Calculated properties

## rhombohedral CaGdO₂ (space group R3̄m, rhombohedral)
r²SCAN results
average Ca Bader charge: 1.45 e
average Gd Bader charge: 1.60 e
average O Bader charge: -1.52 e

## monoclinic CaY₄S₇ (space group Cm, monoclinic)
r²SCAN results
average Ca Bader charge: 1.51 e
average Y Bader charge: 2.04 e
average S Bader charge: -1.38 e

## orthorhombic OsSi₂ (space group Cmce, orthorhombic)
r²SCAN results
average Os Bader charge: -1.51 e
average Si Bader charge: 0.76 e

## hexagonal WH (space group P6₃/mmc, hexagonal)
r²SCAN results
average W Bader charge: 0.46 e
average H Bader charge: -0.46 e

## triclinic Ag₂Ga₂Al₃ (space group P1̄, triclinic)
r²SCAN results
average Ag Bader charge: -0.64 e
average Ga Bader charge: -0.19 e
average Al Bader charge: 0.56 e

## NaAlH3BP2O10 (space group C2/c)
r²SCAN results
average Na Bader charge: 0.91 e
average Al Bader charge: 2.62 e
average H Bader charge: 0.65 e
average B Bader charge: 2.46 e
average P Bader charge: 3.90 e
average O Bader charge: -1.57 e

## orthorhombic Co₆Ge₂Si (space group Amm2, orthorhombic)
r²SCAN results
average Co Bader charge: -0.03 e
average Ge Bader charge: -0.08 e
average Si Bader charge: 0.36 e

## rhombohedral YAu₄In₃ (space group R3̄m, rhombohedral)
r²SCAN results
average Y Bader charge: 1.81 e
average Au Bader charge: -0.93 e
average In Bader charge: 0.64 e

## tetragonal RuZn₂ (space group I4₁/amd, tetragonal)
r²SCAN results
average Ru Bader charge: -0.40 e
average Zn Bader charge: 0.20 e

## BaCaVO(PO4)2 (space group P21/c)
r2SCAN+U results
average Ba Bader charge: 1.73 e
average Ca Bader charge: 1.65 e
average V Bader charge: 2.18 e
average P Bader charge: 3.86 e
average O Bader charge: -1.48 e

## tetragonal Ca₅Rh₂Sn (space group I4/mcm, tetragonal)
r²SCAN results
average Ca Bader charge: 1.28 e
average Rh Bader charge: -1.96 e
average Sn Bader charge: -2.48 e

## trigonal Ba₃AgFe₂O₉ (space group P3̄m1, trigonal)
r2SCAN+U results
average Ag Bader charge: 1.27 e
average Ba Bader charge: 1.60 e
average Fe Bader charge: 1.92 e
average O Bader charge: -1.10 e